GGA-PBE predicts that ordered NiGa₀.₇₅Al₀.₂₅ (#146) has a formation enthalpy of -0.5 eV/atom.
r²SCAN predicts that SiB₂P₂ (#82) has a formation enthalpy of -0.3 eV/atom.
r²SCAN gives CuNi₄O₈ (#8) a formation enthalpy of -0.9 eV/atom.
r²SCAN gives ThNi3Pt2 (R3m) a formation enthalpy of -0.6 eV/atom.
r²SCAN gives MnAs (P63/mmc) a formation enthalpy of -0.3 eV/atom. Experiment gives MnAs (hexagonal, P63/mmc) a formation enthalpy of -57 kJ/mol (298 K).
r²SCAN predicts that ReIrSi₃ (#54) (no spin) has a formation enthalpy of -0.3 eV/atom.
r²SCAN predicts that YNi₂Sn (#194) has a formation enthalpy of -0.5 eV/atom.
r²SCAN0 gives Fr₂KYCl₆ (#225) a formation enthalpy of -2.5 eV/atom.
r²SCAN+rVV10 predicts that Rb₃As₇ (#8) has a formation enthalpy of -0.4 eV/atom.
r²SCAN predicts that AgCrSbS4 (Imma) has a formation enthalpy of -0.5 eV/atom.
r²SCAN gives HfIrAs (#186) a formation enthalpy of -0.8 eV/atom.
r²SCAN+rVV10 predicts that Ba₂BeBiN (#84) has a formation enthalpy of -0.9 eV/atom.
r²SCAN gives V2H (I41/amd) a formation enthalpy of -0.2 eV/atom.
r²SCAN+rVV10 gives BiCdO₂Cl (#107) a formation enthalpy of -1.4 eV/atom.
r²SCAN+U+rVV10 gives Na₃Mn₂CrO₆ (#12) a formation enthalpy of -2.1 eV/atom.
r²SCAN predicts that OsN2F4 (C2/m) has a formation enthalpy of -1.2 eV/atom.
r²SCAN+rVV10 predicts that Fe₂TiO₅ (#9) has a formation enthalpy of -2.3 eV/atom. When Fe2TiO5 (pseudobrookite, Cmcm) is measured, the formation enthalpy is -1753.5 kJ/mol (298 K).
GGA-PBE predicts that Zr₄SiSb₂ (#140) has a formation enthalpy of -0.7 eV/atom.
r²SCAN gives Nb(BF₄)F₄ (#63) a formation enthalpy of -3.2 eV/atom.
HSE gives K₂ZnO₂ (#72) a formation enthalpy of -1.3 eV/atom.
r²SCAN gives PaPtGe (#194) a formation enthalpy of -0.9 eV/atom.
HSEsol gives TmAgTe2 (R-3m) a formation enthalpy of -1.0 eV/atom.
GGA-PBE predicts that HfMnSi (P-62m) has a formation enthalpy of -0.7 eV/atom.
r²SCAN predicts that NaAu₂Sn (#63) has a formation enthalpy of -0.3 eV/atom.
r²SCAN+rVV10 predicts that CaEu₂H₆ (#189) has a formation enthalpy of -0.7 eV/atom.
r²SCAN+rVV10 gives NbI₂Br₂ (#71) a formation enthalpy of -0.8 eV/atom.
HSE gives MgSiF₆ (#149) a formation enthalpy of -3.4 eV/atom.
r²SCAN+rVV10 predicts that NaVF₃ (#70) has a formation enthalpy of -3.0 eV/atom.
r²SCAN predicts that ScAuSi (#189) has a formation enthalpy of -0.8 eV/atom.
r²SCAN gives NaTaSb₂O₆ (#163) a formation enthalpy of -2.1 eV/atom.
r²SCAN predicts that Li3CrH2O2 (I4/mmm) has a formation enthalpy of -1.5 eV/atom.
r²SCAN gives Sc₂(SO₃)(SO₄)₂ (#9) a formation enthalpy of -2.2 eV/atom.